Computed values

Within BLYP, Rb3NiH6 in Fm-3m is found to have an E_f of -0.11 eV per atom.
Within DFT-HSE06, calcium palladium arsenide (CaPdAs) in P-6m2 is found to have a theoretical bandgap of 0.00 eV.